Calculated properties

Within HSE06 on r²SCAN geometries, an O atom (bonded to 2 In and 2 Zn; to 1 In and 2 Zn without the defect; 2.81 Å from the defect) at an O vacancy holding one H (charge -1; as H on metal; the missing O was bonded to 2 In and 2 Zn; nearest metals Zn at 2.0 Å, Zn at 2.1 Å, In at 2.1 Å, In at 2.3 Å and In at 3.7 Å) in amorphous In-Ga-Zn oxide (In:Ga:Zn = 5:1:6) (remark: such values missed their lab check; a learned potential made the glass; metals trap two of the electrons, and in HSE06 such forms are almost never as stable as charge +1; includes a lasting rearrangement of the glass) is found to have a quadrupole coupling C_Q of ¹⁷O of -2.27 MHz. Within r²SCAN, an O atom (bonded to 2 In, 1 Ga and 1 Zn; 3.51 Å from the defect) at interstitial H (charge -1; as a hydroxyl; nearest metals Ga at 2.4 Å, Zn at 2.7 Å, Ga at 2.8 Å, Zn at 2.8 Å and Zn at 3.0 Å) in amorphous indium gallium zinc oxide with an atomic ratio of In:Ga:Zn = 3:1:1 (remark: such values missed their lab check; a learned potential made the glass; it may ionize in a larger cell; metals trap two of the electrons, and in HSE06 such forms are almost never as stable as charge +1; includes a lasting rearrangement of the glass) is found to have a quadrupole coupling C_Q of ¹⁷O of 1.20 MHz and a field-gradient asymmetry η of 0.13. An O atom (bonded to 3 In and 1 Ga at 1.96 to 2.22 Å) in amorphous indium gallium zinc oxide with an atomic ratio of In:Ga:Zn = 2:2:1 (undefected host, quenched structure no. 7) was studied in HSE06 on r²SCAN geometries (remark: such values missed their lab check; a learned potential made the glass; the sign means little, as η is near 1), where its quadrupole coupling C_Q of ¹⁷O equals 2.02 MHz. An O atom (bonded to 1 In, 1 Ga and 2 Zn; 3.26 Å from the defect) at an O vacancy (charge +2; the missing O was bonded to 3 In; nearest metals In at 2.3 Å, In at 2.4 Å, In at 3.0 Å, Ga at 3.5 Å and In at 3.6 Å) in amorphous InGaZnO4 with a low mass density of 5.53 g cm⁻³ was studied in r²SCAN (remark: such values missed their lab check; a learned potential made the glass; includes a lasting rearrangement of the glass), where its quadrupole coupling C_Q of ¹⁷O equals -2.12 MHz and its field-gradient asymmetry η equals 0.51. Within HSE06 on r²SCAN geometries, an O atom (bonded to 2 Ga and 1 Zn; 3.93 Å from the defect) at interstitial H (charge +1; as a hydroxyl; nearest metals Ga at 2.4 Å, Zn at 2.5 Å, Zn at 2.6 Å, Ga at 2.8 Å and Zn at 3.1 Å) in amorphous ternary oxide containing gallium and zinc in a mole ratio of 1 to 2 (remark: such values missed their lab check; a learned potential made the glass) is found to have a quadrupole coupling C_Q of ¹⁷O of 5.12 MHz. An O atom (bonded to 1 In, 1 Ga and 1 Zn; 3.36 Å from the defect) at an O vacancy (charge +2; the missing O was bonded to 2 In and 1 Ga; nearest metals Ga at 2.0 Å, Ga at 2.4 Å, In at 2.4 Å, In at 3.0 Å and Ga at 3.0 Å) in amorphous indium gallium zinc oxide with an atomic ratio of In:Ga:Zn = 1:3:2 was studied in HSE06 on r²SCAN geometries (remark: such values missed their lab check; a learned potential made the glass; includes a lasting rearrangement of the glass), where its quadrupole coupling C_Q of ¹⁷O equals 5.89 MHz. Within HSE06 on r²SCAN geometries, an O atom (of a hydroxyl; neighbours Zn at 1.92 Å (which has 4 O), Zn at 1.99 Å (5 O); H at 0.964 Å; 0.96 Å from the defect) at interstitial H (charge +1; as a hydroxyl; nearest metals Zn at 2.4 Å, Zn at 2.5 Å, Zn at 2.7 Å, Ga at 3.1 Å and Ga at 3.1 Å) in amorphous indium gallium zinc oxide with an atomic ratio of In:Ga:Zn = 1:2:1 (remark: such values missed their lab check; a learned potential made the glass; the sign means little, as η is near 1) is found to have a quadrupole coupling C_Q of ¹⁷O of 7.60 MHz and a field-gradient asymmetry η of 0.84. An O atom (bonded to 1 In and 3 Ga; 3.34 Å from the defect) at interstitial H (charge +1; as a hydroxyl; nearest metals Ga at 2.3 Å, Zn at 2.4 Å, Ga at 2.5 Å, Ga at 2.9 Å and In at 3.3 Å) in amorphous indium gallium zinc oxide with an atomic ratio of In:Ga:Zn = 2:1:2 was studied in LAK on r²SCAN geometries (remark: such values missed their lab check; a learned potential made the glass; includes a lasting rearrangement of the glass), where its quadrupole coupling C_Q of ¹⁷O equals -2.21 MHz. Within LAK on r²SCAN geometries, an O atom (bonded to 1 In and 2 Ga; 2.58 Å from the defect) at interstitial H (charge -1; as H on metal; nearest metals In at 1.9 Å, Ga at 2.0 Å, Ga at 2.1 Å, Ga at 2.8 Å and Zn at 3.4 Å) in amorphous indium gallium zinc oxide with an atomic ratio of In:Ga:Zn = 4:2:3 (remark: such values missed their lab check; a learned potential made the glass; usually not the lowest form at this charge) is found to have a quadrupole coupling C_Q of ¹⁷O of 4.39 MHz. Within r²SCAN, an O atom (bonded to 1 Ga and 2 Zn; 2.96 Å from the defect) at an O vacancy (charge 0; the missing O was bonded to 2 Ga and 2 Zn; nearest metals Zn at 1.7 Å, Ga at 1.8 Å, Ga at 1.8 Å, Zn at 2.6 Å and Zn at 3.1 Å) in amorphous ternary oxide containing gallium and zinc in a mole ratio of 1 to 1 (remark: such values missed their lab check; a learned potential made the glass) is found to have a quadrupole coupling C_Q of ¹⁷O of 6.05 MHz and a field-gradient asymmetry η of 0.17. An O atom (bonded to 4 In at 2.14 to 2.33 Å) in amorphous In2O3 (a-In2O3) (undefected host, quenched structure no. 4) was studied in HSE06 on r²SCAN geometries (remark: such values missed their lab check; a learned potential made the glass), where its quadrupole coupling C_Q of ¹⁷O equals 2.76 MHz. An O atom (bonded to 3 In at 2.03 to 2.07 Å) in amorphous ternary oxide containing indium and gallium in a mole ratio of 1 to 1 (undefected host, quenched structure no. 2) was studied in LAK on r²SCAN geometries (remark: such values missed their lab check; a learned potential made the glass), where its quadrupole coupling C_Q of ¹⁷O equals 4.77 MHz. Within LAK on r²SCAN geometries, an O atom (bonded to 1 In, 2 Ga and 1 Zn at 1.90 to 2.11 Å) in amorphous indium gallium zinc oxide with an atomic ratio of In:Ga:Zn = 3:1:2 (undefected host, quenched structure no. 2) (remark: such values missed their lab check; a learned potential made the glass) is found to have a quadrupole coupling C_Q of ¹⁷O of 3.06 MHz. An O atom (bonded to 1 In, 1 Ga and 1 Zn; to 1 In, 2 Ga and 1 Zn without the defect; 2.71 Å from the defect) at an O vacancy holding one H (charge +1; as H on metal; the missing O was bonded to 1 In, 1 Ga and 1 Zn; nearest metals Zn at 1.7 Å, In at 2.1 Å, Ga at 2.5 Å, Ga at 3.0 Å and Zn at 3.6 Å) in amorphous indium gallium zinc oxide with an atomic ratio of In:Ga:Zn = 2:1:1 was studied in LAK on r²SCAN geometries (remark: such values missed their lab check; a learned potential made the glass; includes a lasting rearrangement of the glass), where its quadrupole coupling C_Q of ¹⁷O equals 5.52 MHz. Within HSE06 on r²SCAN geometries, an O atom (bonded to 2 In and 2 Zn; 3.26 Å from the defect) at an O vacancy (charge +2; the missing O was bonded to 1 In and 3 Zn; nearest metals Zn at 2.0 Å, Zn at 2.3 Å, In at 2.6 Å, Zn at 2.7 Å and Zn at 3.3 Å) in amorphous In-Zn oxide (In:Zn = 1:3) (remark: such values missed their lab check; a learned potential made the glass; the sign means little, as η is near 1) is found to have a quadrupole coupling C_Q of ¹⁷O of 3.91 MHz. Within r²SCAN, an O atom (bonded to 3 In at 2.10 to 2.19 Å) in amorphous indium gallium zinc oxide with an atomic ratio of In:Ga:Zn = 5:1:3 (undefected host, quenched structure no. 2) (remark: such values missed their lab check; a learned potential made the glass) is found to have a quadrupole coupling C_Q of ¹⁷O of 3.04 MHz and a field-gradient asymmetry η of 0.77.